First-principles data

We ran r²SCAN on Mn2N in P6_3/mmc, no. 194 (+1.2% equibiaxial strain in (0001)) and found that its strain component in the direction normal to (0001) is -0.684 %.
We ran HSE06 on Mg2Cd5STe6 in R3m, no. 160 (+1.2% equibiaxial strain in (0001)) and found that its strain component in the direction normal to (0001) is -0.927 %.
We ran r2SCAN+rVV10 on 2H-MoTe2 in P6_3/mmc, no. 194 (-1% equibiaxial strain in (0001)) and found that its strain component in the direction normal to (0001) is 0.525 %.
We ran r²SCAN on 10H-ZnS in P6_3mc, no. 186 (-1.6% equibiaxial strain in (0001)) and found that its strain component in the direction normal to (0001) is 1.006 %.
When ordered Mg0.5Zn0.5Se0.5Te0.5 in R3m, no. 160 (+0.8% equibiaxial strain in (0001)) is calculated with r²SCAN, the strain component in the direction normal to (0001) is -0.557 %.
We ran HSE06 on In2Al4P3As3 in P3m1 (+2% biaxial strain in the (0001) plane) and found that its strain component in the direction normal to (0001) is -1.013 %.
When ordered Mg0.125Cd0.875S0.125Se0.875 in P3m1, no. 156 (-1.5% equibiaxial strain in (0001)) is calculated with HSE06, the strain component in the direction normal to (0001) is 1.298 %.
When In2AlP2As in P3m1 (-3% biaxial strain in the (0001) plane) is calculated with r²SCAN, the strain component in the direction normal to (0001) is 1.712 %.
When In3Ga5P2As6 in R3m (+0.8% biaxial strain in the (0001) plane) is calculated with r²SCAN, the strain component in the direction normal to (0001) is -0.381 %.
We ran r²SCAN on CaMn2As2 in P-3m1 (+2% biaxial strain in the (0001) plane) (remark: not the ground state) and found that its strain component in the direction normal to (0001) is -1.270 %.
We ran r²SCAN on 3R-AgAlO2 (+1% equibiaxial strain in (0001)) and found that its strain component in the direction normal to (0001) is -0.268 %.
We ran r2SCAN+D3(BJ) on In2Sb2S3Se3 in R3m (-2% biaxial strain in the (0001) plane) and found that its strain component in the direction normal to (0001) is 1.960 %.